r²SCAN run on Mg5Sc2O8 [I4/mmm], (114) surface (remark: may be polar) finished: surface energy = 1.69 J/m²
r²SCAN run on LuCuAl₄ [I4/mmm, No. 139] finished: density = 5.86 g/cm³, energy above competing phases = 25 meV/atom, cohesive energy = 4.13 eV/atom, states at Fermi level = 0.21 per eV per atom
r²SCAN+rVV10 run on Li2SrSiTe4 [I-42m] finished: shear modulus = 16 GPa, Young's modulus = 40 GPa
r²SCAN run on Zr3Sn [Pm-3m] finished: resistivity at 300 K = 60.4 μΩ cm
r²SCAN+D4 run on SiTe (silicon monotelluride) [Cmc2₁, No. 36] finished: lattice thermal conductivity in its best direction at 300 K by the Boltzmann equation in r2SCAN = 14.19 W/(m K)
HSE06 with spin-orbit coupling run on K2SrHgSb2 [Pmc21] finished: share of Rashba's pattern in the conduction edge's spins in HSE06 = 21 %, share of the conduction edge's spins on one axis in HSE06 = 91 %, overall share of the conduction edge's spins on one axis in HSE06 = 90 %, valley splitting of the valence edge in HSE06 = 0.000 meV, excess of the least direct gap over the band gap with spin-orbit coupling in HSE06 = 0.00 eV
r²SCAN run on Na₄Sn₂P₂Cl₃ [R3̄m, No. 166] finished: width of the clear window above the lowest plasmon = 0.40 eV, width of the hyperbolic range of photon energy = 0.22 eV, chroma C* = 2, lightness L* = 59, redness a* = 0.00, yellowness b* = 2
r²SCAN run on Ni₃Ga₂Al [P2₁2₁2₁, No. 19] finished: calculated band gap = 0.00 eV
r²SCAN+U run on Nd₂Mn₂O₇ [P2₁, No. 4] finished: bulk modulus = 169 GPa
r²SCAN run on Al₅SiAs₄ [R3m, No. 160] finished: net magnetic moment = 0.00 μB per atom
r²SCAN run on Al₃Zr₇N₁₁ [P31m, No. 157] finished: net magnetic moment = 0.00 μB per atom
HSE run on ZnMn₂TaON₃ [Cm, No. 8], temperature: 300 finished: share of the heat-carrying phonons' scattering that is by four-phonon collisions at 300 K by the Boltzmann equation in HSE06 = 10.4 %, free path beyond which half of the heat is carried at 300 K by the Boltzmann equation in HSE06 = 67.3 nm
r²SCAN+D4 run on Bi₂S₅ [C2, No. 5] finished: volume = 27.1 Å³ per atom
r²SCAN run on Ga₁₂O₁₇F [Cm, No. 8] finished: net magnetic moment = 0.00 μB per atom
r²SCAN run on Ti₂MoC₂N [P6₃/mmc, No. 194] finished: density = 6.42 g/cm³, energy above competing phases = 34 meV/atom, cohesive energy = 6.87 eV/atom, states at Fermi level = 0.54 per eV per atom
r²SCAN run on Ta3W2B [Cmcm], (131) surface finished: work function = 4.49 eV
GGA-PBEsol run on Ti₄ON₄ [I4/m, No. 87] finished: net magnetic moment = 0.00 μB per atom
r²SCAN run on perovskite-type RbNbO3 [Amm2] finished: shear modulus = 41 GPa, Young's modulus = 108 GPa
r²SCAN run on RbBa₂GaSe₄ [Pnma, No. 62] finished: density = 4.83 g/cm³, cohesive energy = 3.94 eV/atom
HSE run on RbAuAl₂Te₄ [C2/c, No. 15] finished: calculated band gap = 2.51 eV
r²SCAN run on ScTi₂B₄C(101̄2) surface [P6₃/mmc, No. 194] finished: work function = 3.97 eV
r²SCAN run on GaS (gallium monosulfide) [R3̄m, No. 166] finished: net magnetic moment = 0.00 μB per atom
r²SCAN+U run on FeAlTiO₅ [Cmc2₁, No. 36] finished: calculated least direct gap = 2.83 eV
Boltzmann equation in r²SCAN+U run on Ni₃B₇O₁₃I [R3c, No. 161], temperature: 300 (remark: without scattering by spins) finished: mean lattice thermal conductivity in r2SCAN+U at 300 K = 7.22 W/(m K), lattice thermal conductivity in its worst direction at 300 K by the Boltzmann equation in r2SCAN+U = 6.89 W/(m K), ratio of the best direction's lattice thermal conductivity to the worst's at 300 K by the Boltzmann equation in r2SCAN+U = 1.15
r²SCANh run on NaNb3O5F6 [C2/c] finished: net magnetic moment = 0.00 μB per atom
r²SCAN+rVV10 run on Zn₂CoS₃ [I4̄m2, No. 119] finished: density = 4.20 g/cm³, energy above competing phases = 12 meV/atom, cohesive energy = 3.73 eV/atom
Boltzmann equation in PET-MAD, on a structure that the potential relaxed and DFT didn't run on BaLa₂Sc₂O₇ [P4₂/mnm, No. 136], temperature: 300 finished: mean lattice thermal conductivity at 300 K by the Boltzmann equation in a learned potential = 3.10 W/(m K), lattice thermal conductivity in its best direction at 300 K by the Boltzmann equation in a learned potential = 3.21 W/(m K), lattice thermal conductivity in its worst direction at 300 K by the Boltzmann equation in a learned potential = 3.05 W/(m K), ratio of the best direction's lattice thermal conductivity to the worst's at 300 K by the Boltzmann equation in a learned potential = 1.05, mean lattice thermal conductivity with one isotope of each element at 300 K by the Boltzmann equation in a learned potential = 3.11 W/(m K), mean width of the phonons, as a share of their frequency, at 300 K by the Boltzmann equation in a learned potential = 3.27 %
isotropic Eliashberg theory in r²SCAN run on NbAl5 [P-62c], spin-orbit: if heavy finished: superconducting temperature by isotropic Eliashberg theory = 13.4 K
r²SCAN+rVV10 run on CsTaBr₆ (cesium hexabromotantalate(V)) [R3̄, No. 148], (123̄2)-oriented surface finished: surface energy = 0.20 J/m²
Meep, on r²SCAN with the gap of HSE06 run on La₉Bi₇O₁₆Se₈ [Amm2, No. 38] finished: efficiency of a flat lens's zone at 633 nm = 69 %
r²SCAN+U run on BaCoTeO₆ [P312, No. 149] finished: bulk modulus = 104 GPa
r²SCAN run on Ir₂InSb(213̄0) surface [P6̄m2, No. 187] finished: surface energy = 1.42 J/m²